r2SCAN run on silicon(IV) oxide in No. 9, uniaxial strain ε = -1.2% along [010] (remark: doubtful) finished: hole mass (harmonic mean over directions) = 2.339 m_e
PBEsol run on BAl7N8 in P3m1 finished: hole mass (harmonic mean over directions) = 0.940 m_e
PBEsol run on barium zirconium oxide in No. 140, uniaxial strain ε = -1% along [001] (remark: doubtful) finished: hole mass (harmonic mean over directions) = 1.299 m_e
PBE run on gallium antimonate in No. 152 (remark: doubtful) finished: hole mass (harmonic mean over directions) = 6.401 m_e
PBE run on MgZnO2 in No. 8, uniaxial strain ε = +1.5% along [010] (remark: doubtful) finished: hole mass (harmonic mean over directions) = 0.968 m_e
PBE run on Hf3GeO8 in No. 215, -2% (111) biaxial strain (remark: doubtful) finished: hole mass (harmonic mean over directions) = 2.646 m_e
PBEsol run on wurtzite SnC in P63mc finished: hole mass (harmonic mean over directions) = 0.242 m_e
PBEsol run on beta-trisilicon tetranitride in No. 176, -0.5% (0001) biaxial strain finished: hole mass (harmonic mean over directions) = 0.997 m_e, energy relative to the unstrained cell = 0.957 meV/atom, mean in-plane stress, positive in tension = -2.794 GPa